KTaN2 in I-42d by PET-MAD-S 1.6 (machine-learned potential) → compression modulus 53 GPa
rutile-type iridium oxide, ε_[001] = +1.5%, uniaxial by HSEsol+SOC → DOS near EF (about ±0.2 eV) 0.259 states/eV per atom